crystal; case; functional; IP [eV]
ferroelectric lithium niobate; (11-20) face, d_slab = 7.8 Å; HSE06@PBE; 8.36